At the PBEsol ΔSCF on r2SCAN+rVV10 geometries level, a surface O atom (bonded to 3 Al, and to Hf of the adsorbate; level with the adsorbate-free surface's top heavy atom; one of 3 alike) beside intact adsorbed Hf(NEtMe)4 on bare α-Al2O3(0001) (coverage 0.73 per nm²) (remark: its lab check passed, but had no case like this) shows an O 1s core-electron binding energy (CEBE) from the adsorbate-free substrate's vacuum level on a scale anchored to one measured line of 535.80 eV and an O 1s binding energy shift relative to the substrate peak of 0.34 eV. At the r2SCAN ΔSCF on r2SCAN+rVV10 geometries level, an O atom (in C2H3O2; bonded to C) of reacted acetic acid (split into C2H3O2 (on Si) and H (on O)) on dehydrated amorphous SiO2 surface exposing strained silicon atoms and bearing 1.4 free OH groups per square nanometer (0.69 nm⁻² coverage) (remark: its lab check passed, but had no case like this; one small patch, and a learned potential made the glass; the surface is metastable, as it has a lower form; other products may be lower) shows an O 1s core-electron binding energy (CEBE) from the adsorbate-free substrate's vacuum level on a scale anchored to one measured line of 538.14 eV, an O 1s binding energy shift relative to the substrate peak of -0.02 eV, an O 1s initial-state shift vs. the substrate line of -0.16 eV and an O 1s final-state shift vs. the substrate line of 0.14 eV. At the PBEsol ΔSCF on r2SCAN+rVV10 geometries level, a surface O atom (bonded to 2 H and Hf; donating an H bond to Cl; 0.2 Å above the adsorbate-free surface's top heavy atom) beside intact adsorbed TiCl4 on hydroxylated monoclinic HfO2(-111), with 2.3 terminal OH and 2.3 bridging OH per nm² (coverage 0.76 per nm²) (remark: its lab check passed, but had no case like this; a bond of the surface opens) shows an O 1s core-electron binding energy (CEBE) from the adsorbate-free substrate's vacuum level on a scale anchored to one measured line of 539.23 eV and an O 1s binding energy shift relative to the substrate peak of 3.89 eV.